Calculated properties

Within PBEsol (partly with r²SCAN force constants) + T-matrix and Boltzmann transport, substitutional Sb on the C site (Sb_C) in 4H-SiC (4H, hexagonal carbon site, +1 charge state, defect density 1e20 cm⁻³, electron-phonon scattering neglected, isotropic average) (remark: the same calculation in r2SCAN missed its lab check on dopants that give free carriers; the defect's scattering is probably a little low; from a small supercell, whose images affect the defect strongly) is found to have a LTC at 300 K with the defect modelled solely by changes in interatomic force constants of 272 W m⁻¹ K⁻¹.